compound; space group; case; experiment; functional; remark; result
α-cristobalite SiO2 (101) with silanol number αOH = 4.9 nm⁻² (single silanols); -; "C atom (in C3H8O2V; bonded to H, O and 2 C) of the adsorbed product of the step O-VO(OiPr)2* → O-VHO(OiPr)* + Me2C=O (earlier: VO(OiPr)3 binds at O-H and loses OiPr as iPrOH), θ = 0.61 nm⁻²"; -; PBEsol ΔSCF on r2SCAN+rVV10 geometries; "not checked against measurements; the product may have lower forms"; core-level C 1s binding-energy shift (relative to C bonded to H, O and 2 C in gaseous VO(OiPr)3) 0.20 eV
monoclinic hafnia; P2_1/c; N–Sn defect pair (N_i–Sn_Hf), charge +1, atom: O with 1 N at 1.46 Å, 2 Hf at 2.13 to 2.21 Å and 1 Sn at 2.38 Å, 1.5 Å from the defect; -; PBEsol ΔSCF on r2SCAN geometries; such values missed their lab check; "O 1s binding energy shift with respect to the corresponding site in the pristine bulk 2.28 eV; O 1s core-level shift with respect to the site-averaged pristine bulk value 2.04 eV"
substrate-free GeO2 film (tetragonal rutile, P42/mnm) with (110) orientation and 4 layers of cations; -; 2×1 lateral supercell (A = 36 Å²), top and bottom surfaces each carrying 2 HF; -; r2SCAN+rVV10; "not checked against measurements; sensitive to the arrangement of H; the k-mesh can miss a band edge"; bulk-referenced electron affinity (average of the two surfaces) 5.69 eV
outward diffusion of O at the Al-terminated NiAl(100) surface; -; the most weakly bound atom of an adsorbed layer of 10.6 O atoms/nm² (7 per cell), with the others left on the surface, from its most stable site 2.15 to 4.3 Å deep to that up to 2.15 Å deep; -; BEEF-vdW on rescaled rev-vdW-DF2 geometries; "not checked against measurements; the layer reconstructs the surface, and other reconstructions may be lower; a whole plane shifted sideways, so it may depend on the slab's size; metastable, as a structure with another adatom moved lies lower; the saddle leads to a state with a displaced host atom; not the effective barrier, as the route passes a lower minimum that would trap the atom"; transition-state energy relative to the initial state, excluding zero-point energy 0.05 eV
elementary step chd* → cyclo[CH2CHCHCHCHCH]* + H* on Mo(110) with coadsorbed O at 10.7 per nm²; -; 1.12 nm² cell, chd: 1,3-cyclohexadiene; -; RPBE//rev-vdW-DF2; "the layer rearranges into a higher form than its reference, and a lower one may exist; the layer has a lower arrangement that the search missed"; activation barrier relative to the adsorbed reactant 0.47 eV
HfO2/SiO2/Si(001); -; "Si atom (bonded to 1 O at 1.68 Å and 3 Si at 2.39 to 2.54 Å; 1.3 Å from the defect's centre; 0.4 Å into the Si from the Si/SiO2 interface at the channel's lower face) at an O vacancy (charge 0; 0.2 Å into the Si from the Si/SiO2 interface at the channel's lower face) in a stack"; -; PBEsol ΔSCF on HSE06 geometries; "atoms' shifts narrowly missed their lab check; one small model of the interface; the frozen core made Si's shifts 12% too large in test molecules"; "silicon 2p core-electron binding energy relative to its average inside the Si with the defect absent 1.17 eV; ΔE_init(Si 2p) relative to the mean binding energy inside the defect-free Si 0.96 eV; screening contribution to the Si 2p binding-energy shift with respect to the average inside the silicon without the defect 0.21 eV"
amorphous-phase In2O3; -; In atom (bonded to 6 O at 2.07 to 2.52 Å), defect-free, melt-quenched sample 6; -; LAK on r2SCAN geometries; "such values missed their lab check, which had only other elements; a learned potential made the glass"; quadrupole coupling constant C_Q of ¹¹⁵In 156 MHz
corundum (aluminum oxide); -; Hf–Ge defect pair (Hf_Al–Ge_Al), charge +1, spin 1/2, about C3 symmetry, nucleus: Hf with 6 O at 2.03 to 2.06 Å, part of the defect, 2.78 Å from the atom with the most spin; -; HSE06; "this charge is never the stable one; the isotropic part lacks core polarization"; "principal component of A(¹⁷⁷Hf) with the smallest absolute value -14.2 MHz; ¹⁷⁷Hf HFC principal value Aii (second largest in magnitude) -15.5 MHz; largest-magnitude principal value of the ¹⁷⁷Hf hyperfine tensor -15.5 MHz"
zinc-blende GaP; F-43m; N on P's site next to interstitial H, charge -1, C2v symmetry, local vibrational mode: the 6th highest of 6; -; r2SCAN; the cell may be too small; "fraction of the mode's kinetic energy localized on the defect's N atom 0.74; tilt of the defect N atom's oscillation direction away from ⟨110⟩ 0 degrees"
cubic Al2Sc; Fd-3m; isolated 0.62 nm thick (110) slab, 5-layer slab, Al-terminated on both sides; -; PBEsol on rescaled r2SCAN geometries; functionals differ widely on its moments; density of states at the Fermi level 0.842 states/(eV atom)
H_i near the SiO2/GaN(1-100) interface; -; 5.3 Å deep on the GaN side of interface 1, q = +1 bonds to 1 N, q = -1 bonds to 3 Ga; -; HSE06; one site in one model; "total spin magnetisation in charge state -1 0.00 Bohr magnetons; shortest bond length of the H atom, to Ga, charge state -1 1.765 Å; IAO charge of the H atom, charge state -1 -0.24 e"
zinc blende cadmium telluride; -; Cu-on-Cd substitution, total spin moment of 1 μB in the 0 charge state and 0 μB in the -1 charge state; CdTe (F-43m): defect level above the valence band = 146 meV (for Cu, acceptor, Cd site, photoluminescence), defect level above the valence band = 147 meV, or 0.147 eV (for Cu, substitutional acceptor, photoluminescence); HISS; this method missed its lab check; "charge-state transition level (0/-1) referenced to the VBM 0.22 eV; charge-state transition level (0/-1) under the CBM 1.63 eV"
4H-SiC; P63mc; S on C's site next to a vacancy of C, on the hexagonal site of C and the quasi-cubic site of C, net spin 0 μB at charge +2 and 1 μB at charge +1; -; HSE06; such values missed their lab check; "photoluminescence linewidth at 0 K for recombination of a conduction-band electron with the defect in charge state +2 0.36 eV; photoluminescence linewidth at 0 K for recombination of a valence-band hole with the defect in charge state +1 0.36 eV"
adsorbate-free Ru(0001); -; "surface Ru atom (bonded to 9 Ru, and to Al of the adsorbate; level with the adsorbate-free surface's top heavy atom) beside intact adsorbed AlMeCl2, θ = 0.99 nm⁻²"; -; RPBE ΔSCF on r2SCAN+rVV10 geometries; "its lab check passed, but had no case like this; at best metastable, as a reacted form is lower"; "Ru 3d5/2 BE (vs. EF, one-point calibration to experiment) 279.54 eV; Ru 3d5/2 core-level shift with respect to the substrate line -0.46 eV"
a-Al2O3/a-SiO2 stack; -; "O atom (bonded to 1 Si at 1.69 Å and 2 Al at 1.85 to 1.94 Å; 4.7 Å from the defect's centre; 0.8 Å into the amorphous Al2O3 from the interface) at an O vacancy (charge +1; spin moment 1 μB; 2.6 Å into the amorphous Al2O3 from the interface) in a stack"; -; PBEsol ΔSCF on HSE06 geometries; "atoms' shifts narrowly missed their lab check; one small model of the interface"; "ΔE_init(O 1s) relative to the mean binding energy inside defect-free a-Al2O3 1.67 eV; final-state contribution to the O 1s core-level shift relative to the mean line inside defect-free amorphous Al2O3 0.03 eV"
NiAl(110)/O-terminated α-quartz SiO2(0001) coincidence interface with W substituted on Al sites; -; solute at an Al site, 3.5 Å from the interface plane, 1.74 nm² of interface per solute atom, matching 15:8 surface unit cells, rotated 30°, SiO2 at 2.9% and 0.8% strain; -; r2SCAN; "not checked against measurements; an idealized interface, with no sites tried inside the SiO2; the partner has distorted"; impurity segregation energy with respect to a substitutional lattice site in bulk NiAl (negative if bound) -0.71 eV
thermal ALD of Mo5Si3 on Si-terminated Mo5Si3(110) from MoO2Cl2, then SiHCl3, then H2; -; doses: 10 Pa for 2 s then 100 Pa for 10 s then 100 Pa for 10 s, with 5 s purges; -; a mean-field microkinetic model on rev-vdW-DF2 (worse than guessing on published processes); "this model missed its lab check; some by-products' volatility is assumed; saturation is unsure, as dense layers rebuild the surface; no growth of Mo5Si3, with solid SiO2 favoured; that may be false, as this functional puts deposition too far uphill"; "net Mo GPC at 400 °C 0.00 atoms/nm²; net Si GPC at 400 °C 0.00 atoms/nm²"
surface reaction Al(CH3)Cl_ads → Al(CH3)_ads + Cl_ads on RuAl(110), Al/Ru termination; -; -; -; rev-vdW-DF2; -; "TS Al···Cl distance (bond cleavage) 2.59 Å; imaginary frequency of the transition state (magnitude, rigid slab) 89 1/cm; Q_ads^TS (Bader, net) 0.53 e; zero-point energy correction to the forward activation energy -0.01 eV"
gas-phase dissociative ionization e⁻ + SnMe3(NMe2) → SnMe3 + NMe2⁺ (rearranged) + 2 e⁻; -; -; -; CCSD(T)//ωB97X-D3(BJ); not checked against measurements; reaction threshold energy from thermochemistry at 0 K 8.56 eV
InGaZnO4 (amorphous, low density, 5.24 g/cm³); -; "In atom (with a share of the trapped electrons; neighbours O at 2.16, 2.29, 2.30 and 2.50 Å; nearest metal In at 2.84 Å; 1.77 Å from the defect) at an O vacancy holding one H (charge -1; as H on metal; the missing O was bonded to 2 In and 1 Zn; nearest metals In at 1.5 Å, In at 1.8 Å, Zn at 2.1 Å, Ga at 3.3 Å and Zn at 3.5 Å)"; -; r2SCAN; "not checked against measurements; a learned potential made the glass; it may ionize in a larger cell; metals trap two of the electrons, and in HSE06 such forms are almost never as stable as charge +1; without the cell's charged background, about 0.2 eV higher per unit of positive charge; with the core hole its sign may differ"; "initial-state chemical shift of the In 1s binding energy from its mean in the defect-free film 0.36 eV; initial-state contribution to the In 1s binding energy shift, referenced to the same atom with no defect present 0.20 eV"
ligand-exchange channel of the gas-phase IrCl3 + SiH3N(CH3)2 reaction leading to Ir(N(CH3)2)Cl2 + SiH3Cl; -; -; -; ωB97X-D3(BJ); -; "activation entropy ΔS‡ at 298 K and 1 bar (triplet pathway, relative to isolated reactants) -201.2 J/(mol K); zero-point component of ΔH‡ for the S = 1 pathway vs. separated reactants 6.0 kJ/mol"
amorphous-phase Ga2O3; -; "O atom (bonded to 3 Ga; 2.45 Å from the defect) at an O vacancy (charge 0; the missing O was bonded to 3 Ga; nearest metals Ga at 1.4 Å, Ga at 1.7 Å, Ga at 2.5 Å, Ga at 3.3 Å and Ga at 3.4 Å)"; -; LAK on r2SCAN geometries; "such values missed their lab check; a learned potential made the glass"; ¹⁷O quadrupole coupling C_Q (eQV_zz/h) 5.91 MHz
a-InGaO (In:Ga = 1:2); -; O atom (bonded to 2 In and 2 Ga at 2.00 to 2.22 Å), defect-free, melt-quenched sample 4; -; r2SCAN with semicore states; "such values missed their lab check; a learned potential made the glass"; ¹⁷O quadrupole coupling C_Q (eQV_zz/h) 1.68 MHz
bare InP (110) substrate; -; "surface In atom (bonded to 3 P, and to I of the adsorbate; 0.2 Å below the adsorbate-free surface's top heavy atom; one of 2 alike) beside reacted SiH2I2 (split into H2ISi (on In and P) and I (on In)), θ = 0.68 nm⁻²"; -; r2SCAN+rVV10; other products may be lower; "smallest bond length d(In–P) 2.52 Å; largest bond length d(In–P) 2.66 Å; surface–adsorbate In–I bond length 2.72 Å"